{"compound": "BaMgN2Rh2", "space_group": "P4/mmm", "method": "hybrid DFT (HSE06)", "DOS within ~0.2 eV of E_F [states/eV per atom]": 0.268, "G_VRH [GPa]": 36.28, "isotropic Young's modulus in the Voigt–Reuss–Hill (VRH) scheme [GPa]": 96.85, "elastic constant C11 [GPa]": 117.9, "elastic constant C12 [GPa]": 35.93, "elastic constant C13 [GPa]": 37.75}
{"compound": "γ′-Co3Ta", "system": "+0.75% biaxial strain in the (001) plane", "method": "hybrid DFT (HSE06)", "remark": "without LO-TO splitting", "highest phonon wavenumber at q = 0 (without LO–TO splitting) [cm-1]": 307}
{"compound": "CrFe5Ir2N2", "space_group": "I4/mmm", "method": "DFT (r2SCAN)", "remark": "doubtful: two programs disagree under PBEsol", "ρ [g cm⁻³]": 10.87}
{"compound": "Co3O8V2", "space_group": "P-1", "method": "OFR2", "largest atomic spin magnetic moment [μB]": 2.594}
{"compound": "LuGeS", "space_group": "P4/nmm", "method": "DFT-PBEsol", "electron-phonon resistivity at 300 K [μΩ-cm]": 18.8}
{"compound": "CaCl2Cs2I2", "space_group": "I4/mmm", "method": "r²SCAN+D3(BJ)", "volume per atom [Å3/atom]": 40.2}
{"compound": "GaGeO3", "space_group": "P-31m", "method": "DFT (LDA)", "lowest zone-centre optic mode frequency (negative when imaginary) [cm-1]": 136.8}
{"compound": "AgHfZr", "space_group": "P4/nmm", "method": "rev-vdW-DF2", "formation energy per atom [eV per atom]": -0.06}
{"compound": "scheelite-type O4ScV", "space_group": "I41/a", "system": "+1.5% biaxial strain in the (001) plane", "method": "DFT (r2SCAN)", "lattice strain Δd/d_0 of the (001) planes [%]": -1.359}
{"compound": "CsKNa2Te2", "space_group": "P4mm", "method": "DFT-PBEsol", "bulk elastic modulus [GPa]": 17}
{"compound": "PtV5", "space_group": "C2/m", "method": "r²SCAN+SOC", "DOS within ~0.2 eV of E_F [states/eV per atom]": 0.696}
{"compound": "C4Hf2NbV", "space_group": "Pmmm", "method": "DFT-PBEsol", "bulk elastic modulus [GPa]": 275}
{"compound": "TaVGe", "space_group": "Imma", "method": "r²SCAN+SOC", "formation energy per atom [eV per atom]": -0.28}
{"compound": "AuCuPdZn", "space_group": "Pmmm", "method": "DFT-PBEsol", "lowest zone-centre optic mode frequency (negative when imaginary) [cm-1]": 107.0, "total EPC strength λ": 0.143, "electron mean free path (EMFP) at 300 K [nm]": 31.64}
{"compound": "BeTe2Zn", "space_group": "R3m", "system": "+1.5% biaxial strain in the (0001) plane", "method": "DFT (LDA)", "strain energy E_s [meV/atom]": 4.119, "mean in-plane stress σ_∥ (positive = tensile) [GPa]": 1.811}
{"compound": "Lu2O6TiZn", "space_group": "R-3", "method": "SevenNet-0 (machine-learned potential)", "G_VRH [GPa]": 54.74, "isotropic Young's modulus in the Voigt–Reuss–Hill (VRH) scheme [GPa]": 143.2, "elastic constant C11 [GPa]": 256.1, "elastic constant C12 [GPa]": 138.7, "elastic constant C13 [GPa]": 59.75, "elastic constant C33 [GPa]": 157.1}